Q: What does transition-state theory on optB88-vdW//r²SCAN+rVV10 give for methanethiol adsorbed on methylated amorphous SiO2 (a model of SiOCH), with 2.8 Si-CH3 and 1.4 OH per nm² (1.45 nm² cell) (remark: not checked against measurements; one patch of a glass that a learned potential made; the slab may have a lower form)?
A: The Arrhenius activation energy Ea,des for desorption of the intact molecule, T = 250 °C is 0.55 eV, the log10[k_des,mol (s⁻¹)] at 150 °C is 9.0, the log10[k_des,mol (s⁻¹)] at 250 °C is 10.3, the log10[k_des,mol (s⁻¹)] at 350 °C is 11.1 and the log10[k_des,mol (s⁻¹)] at 450 °C is 11.7.

Task: estimate the transition-state theory on rev-vdW-DF2//r²SCAN+rVV10 result for trimethylaluminium adsorbed on a full inhibitor layer of bis(dimethylamino)dimethylsilane (bound by SiMe2(NMe2)2 + H* → SiC4H12N* + C2H7N; 1.8 per nm²), less one molecule per cell, on amorphous Al2O3 with 7.2 OH per nm² (1.11 nm² cell) (remark: not checked against measurements; one patch of a glass that a learned potential made; the slab has a lower form; with estimated vibrations).
Answer: Arrhenius activation energy Ea,des for desorption of the intact molecule, T = 250 °C 1.53 eV, log10[k_des,mol (s⁻¹)] at 150 °C 1.3, log10[k_des,mol (s⁻¹)] at 250 °C 4.8 and log10[k_des,mol (s⁻¹)] at 350 °C 7.1

Task: estimate the transition-state theory on optB88-vdW//r²SCAN+rVV10 result for (1-ethyl-1,4-cyclohexadiene)(ethylbenzene)ruthenium adsorbed on a full inhibitor layer of pyridine (bound by pyridine → pyridine*; 2.5 per nm²), less one molecule per cell, on clean ruthenium (0001) surface (cell footprint 1.57 nm²) (remark: not checked against measurements; with estimated vibrations).
Answer: Arrhenius activation energy Ea,des for desorption of the intact molecule, T = 250 °C 1.36 eV, log10[k_des,mol (s⁻¹)] at 150 °C 2.3, log10[k_des,mol (s⁻¹)] at 250 °C 5.5 and log10[k_des,mol (s⁻¹)] at 350 °C 7.6

Q: What does transition-state theory on rev-vdW-DF2//r²SCAN+rVV10 give for butylsilane adsorbed on amorphous Si3N4 with surface densities of 4.3 NH2 and 4.3 NH per nm² (cell footprint 1.16 nm²) (remark: not checked against measurements; one patch of a glass that a learned potential made; the slab has a lower form)?
A: The Arrhenius activation energy Ea,des for desorption of the intact molecule, T = 250 °C is 0.49 eV, the log10[k_des,mol (s⁻¹)] at 150 °C is 11.5 and the log10[k_des,mol (s⁻¹)] at 250 °C is 12.6.

Q: What does transition-state theory on r²SCAN+rVV10 give for AlCl3 adsorbed on a full inhibitor layer of aniline (bound by aniline → C6H6N* + ½ H2; 2.0 per nm²) on clean tungsten (110) surface (cell footprint 1.48 nm²) (remark: not checked against measurements; with estimated vibrations)?
A: The Arrhenius activation energy Ea,des for desorption of the intact molecule, T = 250 °C is 2.68 eV, the log10 of the prefactor of molecular desorption in s⁻¹ at 250 °C is 16.7, the log10[k_des,mol (s⁻¹)] at 150 °C is -15.2, the log10[k_des,mol (s⁻¹)] at 250 °C is -9.1 and the log10[k_des,mol (s⁻¹)] at 350 °C is -5.0.

Task: estimate the transition-state theory on ωB97M-V//r²SCAN+rVV10 result for (cyclopentadienyl)tris(dimethylamido)hafnium adsorbed on a full inhibitor layer of 3-hexyne (bound by hexyne + H* → C6H11*; 2.5 per nm²) on amorphous HfO2 surface bearing 6.7 OH groups per nm² (cell footprint 1.19 nm²) (remark: not checked against measurements; one patch of a glass that a learned potential made; with estimated vibrations).
Answer: Arrhenius activation energy Ea,des for desorption of the intact molecule, T = 250 °C 0.77 eV, log10[k_des,mol (s⁻¹)] at 150 °C 9.9, log10[k_des,mol (s⁻¹)] at 250 °C 11.7 and log10[k_des,mol (s⁻¹)] at 350 °C 12.9

Q: What does transition-state theory on r²SCAN+rVV10 give for RuO4 adsorbed on a full inhibitor layer of butylphosphonic acid (bound by BuPO3H2 → PC4H10O3* + ½ H2; 5.4 per nm²) on bare Cu(111) (1.48 nm² cell) (remark: not checked against measurements; the adsorbed precursor is ionized, so this holds only at about one per cell; with estimated vibrations)?
A: The Arrhenius activation energy Ea,des for desorption of the intact molecule, T = 250 °C is 0.58 eV, the log10 of the prefactor of molecular desorption in s⁻¹ at 250 °C is 15.4, the log10[k_des,mol (s⁻¹)] at 150 °C is 8.5, the log10[k_des,mol (s⁻¹)] at 250 °C is 9.8 and the log10[k_des,mol (s⁻¹)] at 350 °C is 10.7.

Task: estimate the transition-state theory on rev-vdW-DF2//r²SCAN+rVV10 result for bis(ethylbenzene)molybdenum adsorbed on a full inhibitor layer of acetic acid (bound by AcOH → C2H3O2* + ½ H2; 5.6 per nm²), less one molecule per cell, on clean (100)-oriented TiN surface (cell footprint 1.78 nm²) (remark: not checked against measurements; with estimated vibrations).
Answer: Arrhenius activation energy Ea,des for desorption of the intact molecule, T = 250 °C 0.73 eV, log10[k_des,mol (s⁻¹)] at 150 °C 9.7, log10[k_des,mol (s⁻¹)] at 250 °C 11.4 and log10[k_des,mol (s⁻¹)] at 350 °C 12.5

Task: estimate the transition-state theory on rev-vdW-DF2//r²SCAN+rVV10 result for bis(ethylcyclopentadienyl)ruthenium adsorbed on a full inhibitor layer of aniline (bound by aniline → C6H6N* + ½ H2; 2.6 per nm²), less one molecule per cell, on clean molybdenum (110) surface (cell footprint 1.54 nm²) (remark: not checked against measurements; with estimated vibrations).
Answer: Arrhenius activation energy Ea,des for desorption of the intact molecule, T = 250 °C 0.98 eV, log10[k_des,mol (s⁻¹)] at 150 °C 6.7, log10[k_des,mol (s⁻¹)] at 250 °C 9.0 and log10[k_des,mol (s⁻¹)] at 350 °C 10.5